| crystal | space group | method | result | experiment |
|---|---|---|---|---|
| cubic NbFr2Cl6 | Fm-3m | r2SCAN+rVV10 | nearest neighbours (Nb–Cl) 2.43 Å; nearest neighbours (Fr–Cl) 3.67 Å | - |
| hexagonal Na3Sb | P63/mmc | r2SCAN+rVV10 | shear modulus 14.4 GPa; Young's modulus 35.5 GPa; Poisson ratio 0.23; density 2.75 g/cm³; hydrostatic bulk modulus 21.8 GPa; universal anisotropy index 0.69 | density 2.67 g/cm³ (Na3As type) |
| monoclinic CrIn4Cl7 | C2/m | r2SCAN+U+rVV10 | volume 26.2 Å³ per atom | - |
| trigonal LaInP2O8 | P-3 | r²SCAN | volume 13.0 Å³ per atom | - |